Simulation summary

At the TASK level, a Ge dangling bond (backed by three O) with P in place of the Ge near the interface of nitrided GeO2 on Ge(001) (z = 5.1 Å into amorphous GeO₂, with z = 0 at interface 1) (remark: one site in one model; one charge is only metastable; the same calculation in HSE06 missed its lab check) shows a +1/0 trap level above the germanium valence band edge of -0.86 eV.